Crystal; Space group; Case; Functional; Remark; Specific surface energy [J/m2]; measured
orthorhombic BiMnInO₅ (bismuth manganese indium oxide); Pbam, orthorhombic; (001) facet; r2SCAN+U; may be polar; 1.47; -
tetragonal AgCuAl₂S₄ (silver copper aluminum sulfide); I-42m, tetragonal; (001) facet; r²SCAN; -; 0.46; -
tetragonal BaSrTi₂O₆ (barium strontium titanium oxide); P4mm, tetragonal; (201) facet; r²SCAN; -; 1.23; -
tetragonal Ti₂SnO₆ (titanium tin oxide); P4₂/mnm, tetragonal; (100) facet; r2SCAN+rVV10; -; 1.27; -
cubic Sc₄FeAl₃ intermetallic; Im-3m, cubic; (110) facet; r²SCAN; -; 1.41; -
Ca2TmTaO6; Imm2; (101) surface; r²SCAN; perhaps lowered by a distortion; 1.03; -
B2 MgO(100) surface; -; -; r²SCAN; perhaps lowered by a distortion; 4.12; MgO (Fm-3m): surface energy 1.2 J/m² ((100) face, fracture energy, fracture experiments)
orthorhombic SrLu₂S₄ (strontium lutetium sulfide); Pnma, orthorhombic; (100) facet; r²SCAN; -; 0.67; -
Mn5Co6Al; Cmmm; (132) surface; r²SCAN; -; 2.42; -
Rb2GeP2; Ibam; (110) surface; r2SCAN+rVV10; -; 0.30; -
cubic MgCd₃Se₄ (magnesium cadmium selenide); P-43m, cubic; (210) facet; r2SCAN+rVV10; -; 0.61; -
triclinic Na₂Mn₃O₇ (sodium manganese oxide); P-1, triclinic; (1-10) facet; r²SCAN; -; 0.65; -